Simulation summary

We ran rVV10 on AlB3N4 [R3m, rhombohedral] and found that its mean atomic volume is 9.9 Å³/atom.
When CuZn3Sn2 [Pmm2, orthorhombic] is calculated with SevenNet-0 (machine-learned potential) (remark: doubtful: it relaxed to a cell whose proportions differ from the given one's by over 8%), the mean atomic volume is 19.5 Å³/atom.